Mg₄WSiO₈ in #156 by TPSS => density of states within about 0.4 eV of the Fermi level 0.416 states/eV per atom
Ce₃HfO₈ in #123, at a pressure of 4.5 GPa by HSE06 hybrid DFT => theoretical smallest direct gap 3.590 eV
CsKHfF6 in P3m1, -2.4% biaxial strain in the (0001) plane by DFT (PBE) => theoretical band gap 7.3 eV
ordered Ta₀.₅Nb₀.₅Ru in #99, (110)-plane biaxial strain: +1.5% by r2SCAN meta-GGA => strain normal to the (110) plane -1.619 %
InGaAl2N4 in P3m1 by DFT (PBE) => volume 12 Å³ per atom
Zr₂Ti₂NbN₅ in #71, at a pressure of 4 GPa by DFT (PBEsol) => density of states within about 0.2 eV of the Fermi level 0.396 states/eV per atom
Al4PAsSb2 in R3m by DFT (PBE) => lattice constant a 4.188 Å, lattice constant c 41.17 Å, density 3.644 g/cm³, mean distance to the nearest neighbour 2.516 Å
K₂WCl₆ in #225, (001)-plane biaxial strain: +0.5% by SevenNet-0 (machine-learned potential) => energy relative to the unstrained cell 0.061 meV/atom, mean in-plane stress, positive in tension 0.068 GPa